Computed values

AuCuSn2 [Pmma] / PET-OMat-S (machine-learned potential) / lowest optical phonon at the zone centre (negative if imaginary): 32.37 cm⁻¹
hexagonal Zn3Se2Te [P6_3mc, hexagonal] / DFT (PBE) / hole mass (harmonic mean over directions): 0.242 m_e
MoPt2Si3 [Pmc21], -2.25% uniaxial strain along [001] / DFT (PBE) / longest distance from Si to its first shell of neighbours: 2.704 Å / mean transverse strain: 0.581 %
monoclinic ordered GeS0.125Se0.875 [Pm, monoclinic] / DFT-LDA / formation energy: -0.3 eV/atom
GaAlN2 [Pm] / DFT (PBEsol) / electron effective mass: 0.25 m_e
Cs2PbTe3 [Cmcm] / RPBE / density of states within about 0.4 eV of the Fermi level: 0.282 states/eV per atom
orthorhombic ordered RbCl0.75Br0.25 [Pmmm, orthorhombic] / MACE-MPA-0 (machine-learned potential) / lowest optical phonon at the zone centre (negative if imaginary): 28.44 cm⁻¹
trigonal TaSi5C3Ge3 [P3m1, trigonal] / rev-vdW-DF2 / density: 5.316 g/cm³ / mean distance to the nearest neighbour: 2.156 Å / lattice constant a: 3.003 Å / lattice constant c: 23.01 Å / mean distance from the Ta site to its 10 nearest neighbours: 2.898 Å
Y2ScAlN4 [P2/m] / DFT (PBEsol) / formation energy: -1.6 eV/atom
NbMoTiVO8 [Cm] / MACE-MPA-0 (machine-learned potential) / lowest optical phonon at the zone centre (negative if imaginary): 90.27 cm⁻¹
W2MoN3 [Amm2], +3% biaxial strain in the (010) plane / DFT (PBE) / longest distance from N to its first shell of neighbours: 2.323 Å / strain normal to the (010) plane: -1.845 %
monoclinic ordered Sn0.5Ge0.5 [C2/m, monoclinic] / PET-OMat-S (machine-learned potential) / bulk modulus: 48 GPa
tetragonal ordered Mg0.5Hg0.5I2 [P-4m2, tetragonal] / SevenNet-l3i5+D3(BJ) (machine-learned potential) / volume: 40 Å³/atom
ordered W0.5Mo0.5S2, atomically thin sheet / GFN1-xTB (tight binding) / electron effective mass: 0.50 m_e
monoclinic Rb2AgPO4 [P2_1/m, monoclinic], external pressure of 3 GPa / PBE0@PBE / calculated smallest direct gap: 4.998 eV
cubic FeNi [Pm-3m, cubic] / DFT (PBE) / formation energy: 0.1 eV/atom